Calculated properties

Calculations on Ag in an interstitial position (Ag_i) in corundum (Al2O3) (charge +2, spin 1/2, about Ci symmetry, nucleus: Al with 6 O at 1.80 to 2.10 Å, 2.87 Å from the atom with the most spin, mean of 2 alike) with DD-PBE0 on HSE06 geometries yield a quadrupole coupling constant C_Q(²⁷Al) of -2.64 MHz and a ∫(ρ↑ − ρ↓) dV over the atom's Voronoi cell of -0.003 electrons.
Calculations on the H–Ti complex (H_i–Ti_Al) in wurtzite AlN (charge +1, spin 1/2, about Cs symmetry, nucleus: Al with 4 N at 1.86 to 1.98 Å and 1 H at 2.08 Å, 3.07 Å from the atom with the most spin) with PBEsol on HSE06 geometries (remark: this charge is never the stable one) yield a quadrupole coupling constant C_Q(²⁷Al) of 12.1 MHz and a ∫(ρ↑ − ρ↓) dV over the atom's Voronoi cell of 0.007 electrons.